{"compound": "TaPt5", "space_group": "Cmmm, orthorhombic", "method": "HSE06 hybrid DFT", "remark": "without LO-TO splitting", "highest Γ-point phonon frequency [cm^-1]": 182}